Simulation summary

r2SCAN run on Li2SbNbO6 (No. 148), neutral missing Li atom, 40-atom cell finished: total spin moment ms of the cell = 1 μB, largest atomic spin magnetic moment = 0.113 μB
LAK run on AlB5N6 (No. 146), O dopant on a N site (site 1 of 4), 1 in 24 finished: total spin moment ms of the cell = 1 μB, largest atomic spin magnetic moment = 0.374 μB
revPBE+D3 run on GeSSe, As substituting for Se in a sheet, 1 in 12 (remark: doubtful) finished: total spin moment ms of the cell = 0.346 μB, largest atomic spin magnetic moment = 0.056 μB
PBEsol run on nitrate of soda (No. 15), Ge dopant on a N site, 1 in 6 (remark: doubtful: the moment doesn't fit the electron count, so bands are partly filled on this k-mesh) finished: total spin moment ms of the cell = 0.894 μB, largest atomic spin magnetic moment = 0.177 μB
HSEsol run on Ga2Al3AsSb4 (Cm), neutral Ga interstitial, 30-atom cell (remark: doubtful) finished: total spin moment ms of the cell = 0.499 μB, largest atomic spin magnetic moment = 0.026 μB
revPBE run on Li3NbS4 (lithium niobium sulfide) (No. 215), As dopant on a S site, 1 in 16 finished: total spin moment ms of the cell = 1 μB, largest atomic spin magnetic moment = 0.614 μB
PBE run on MnZn5O6 (manganese zinc oxide) (No. 156), Ga dopant on a Zn site (site 4 of 5), 6.67% Ga finished: total spin moment ms of the cell = 14.96 μB, largest atomic spin magnetic moment = 3.917 μB
PBE run on w-boron monoarsenide, Se dopant on an As site, under -2% of biaxial strain in the (0001) plane, 1 in 18 (remark: doubtful) finished: total spin moment ms of the cell = 0.143 μB, largest atomic spin magnetic moment = 0.004 μB
PBEsol run on SrF2 (I4/mmm), La substituting for Sr, under -2.25% of biaxial strain in the (001) plane, 1 in 8 (remark: doubtful: the moment doesn't fit the electron count, so bands are partly filled on this k-mesh) finished: total spin moment ms of the cell = 0.643 μB, largest atomic spin magnetic moment = 0.120 μB
RPBE run on hafnium zirconate (No. 65), neutral missing Hf atom, 24-atom cell (remark: doubtful) finished: total spin moment ms of the cell = 3.998 μB
PBEsol run on perovskite potassium trifluoromagnesate (No. 221), neutral missing F atom, 35-atom cell finished: total spin moment ms of the cell = 1 μB, largest atomic spin magnetic moment = 0.040 μB
PBE+D3 run on aluminium nitride, C dopant on a N site, 2.78% C finished: total spin moment ms of the cell = 1 μB, largest atomic spin magnetic moment = 0.524 μB
r2SCAN run on magnesium chromite (No. 227), neutral Mg-on-Cr antisite, 28-atom cell (remark: not the ground state) finished: total spin moment ms of the cell = 20 μB, largest atomic spin magnetic moment = 2.877 μB
PBEsol run on willemite-II trisilicon tetranitride (No. 220), Al dopant on a Si site, 1 in 12 finished: total spin moment ms of the cell = 0.998 μB, largest atomic spin magnetic moment = 0.064 μB
RPBE run on carbon, substitutional B impurity in a sheet, 1 in 32 (remark: doubtful) finished: total spin moment ms of the cell = 0.500 μB, largest atomic spin magnetic moment = 0.045 μB